First-principles data

| compound | space group | system | functional | remark | result |
|---|---|---|---|---|---|
| Fe2La | Fd-3m | - | PBEsol | - | lattice parameter a 7.285 Å |
| (11-20) Ca2N2Sr surface | P-3m1 | 7.9 Å film | mBEEF | - | VBM depth below vacuum 2.84 eV |
| MgO8Cl2 | P21/c | N substituting for O (site 4 of 4), 1 in 32 | WC | doubtful: it includes the strain energy of another functional's geometry | energy of substitution 4.05 eV |
| (100) In5Pt surface | I4/mcm | 10.5 Å film | BEEF-vdW | - | calculated electronic band gap 0.00 eV |
| CaCoGe2Pd | I-4m2 | Ge_Pd^{0} defect, 25-atom cell, from the pure elements | PBEsol | - | formation energy 1.59 eV |
| (100) InPSr surface | Pnma | 14.8 Å film | LDA | - | density of states N(E) averaged over approximately E_F ± 0.2 eV 0.430 states/eV per atom |
| CoFe2 | P-3m1 | - | SevenNet-l3i5 (machine-learned potential) | - | V/N 11.7 Å^3/atom |
| (10-11) Nb6Ni7 μ phase surface | - | 8.2 Å film | r2SCAN | - | average nearest-neighbour interatomic distance 2.501 Å; film thickness (nucleus to nucleus) 7.548 Å; shortest interatomic distance d_min 2.375 Å |
| Lu2Pd6Sc3Y | Immm | - | optB88-vdW | - | density of states N(E) averaged over approximately E_F ± 0.4 eV 0.675 states/eV per atom |
| Co3Ni5Pd2 | Cm | V_Pd^{0} defect (next to 2 Co, 6 Ni and 5 Pd), 30-atom cell, from the pure elements | HSE06 | doubtful: it includes the strain energy of another functional's geometry | formation energy 0.51 eV |
| RbKCaH4 | I4mm | (100) surface, 8.8 Å film | HSE06 | - | surface energy σ 0.27 J/m2 |
| (100) GeLaPt2 surface | Pnma | 3.8 Å film | r2SCAN | - | workfunction 3.59 eV |
| LaPt2B2C | I4/mmm | (100) surface, 9.6 Å film | HSE06 | doubtful: it includes the strain energy of another functional's geometry | surface energy σ 1.83 J/m2 |
| Al4Ca2PdPt3 | P-4m2 | Au_Pt defect (4-fold site), 1 in 12 | WC | doubtful: it includes the strain energy of another functional's geometry | energy of substitution 0.89 eV |
| ordered In0.375Ga0.625P0.25As0.75 | Cm | Bi_As defect (site 2 of 6), 1 in 18 | HSE06 | doubtful: the cell isn't fully relaxed | calculated max. energy gap near E_F 0.539 eV; calculated occupied-unoccupied gap 0.539 eV |
| (010) Cs2Pb2STe2 surface | C2/m | 10.5 Å film | PBEsol | - | surface energy σ 0.18 J/m2 |